{"compound": "Cd1 O4 Sr3", "space_group": "No. 221", "method": "r2SCANh, of the electrons alone, at long wavelengths", "birefringence": 0.000, "refractive index": 2.031}
{"compound": "Ca2 H6 Mn1 O6", "space_group": "No. 14", "method": "HSE06, on the structure from r2SCAN+U, of the electrons alone, at long wavelengths", "birefringence": 0.010, "refractive index": 1.684}
{"compound": "B2 Ba2 Mg1 O6", "space_group": "No. 166", "method": "r2SCAN, of the electrons alone, at long wavelengths", "birefringence": 0.117, "refractive index": 1.809}
{"compound": "Hf7 O16 Sr2", "space_group": "No. 148", "method": "r2SCAN0, of the electrons alone, at long wavelengths", "birefringence": 0.024, "refractive index": 1.959}
{"compound": "Sc2Ge2O7", "space_group": "Fd-3m", "method": "r2SCAN0, of the electrons alone, at long wavelengths", "birefringence": 0.000, "refractive index": 1.971, "observed": "Sc2Ge2O7 (C2/m): refractive index 1.847"}
{"compound": "Se4 Sn1 Zn2", "space_group": "No. 121", "method": "r2SCAN, of the electrons alone, at long wavelengths", "birefringence": 0.060, "refractive index": 2.641}
{"compound": "Cd3 Mg2 Se5", "space_group": "No. 36", "method": "r2SCAN, of the electrons alone, at long wavelengths", "birefringence": 0.022, "refractive index": 2.306}
{"compound": "Mg2HgTe3", "space_group": "Cc", "method": "r2SCAN, of the electrons alone, at long wavelengths", "birefringence": 0.043, "refractive index": 2.567}
{"compound": "N2 O1 Ti2", "space_group": "No. 1", "method": "r2SCAN, of the electrons alone, at long wavelengths", "birefringence": 0.039, "refractive index": 3.158}
{"compound": "Ba4Lu6O13", "space_group": "Iba2", "method": "r2SCAN, of the electrons alone, at long wavelengths", "birefringence": 0.027, "refractive index": 1.973}
{"compound": "Ga7 Te10", "space_group": "No. 155", "method": "r2SCAN, of the electrons alone, at long wavelengths", "birefringence": 0.130, "refractive index": 2.928}
{"compound": "Zn4O3S", "space_group": "I-42m", "method": "r2SCAN, of the electrons alone, at long wavelengths", "birefringence": 0.033, "refractive index": 2.215}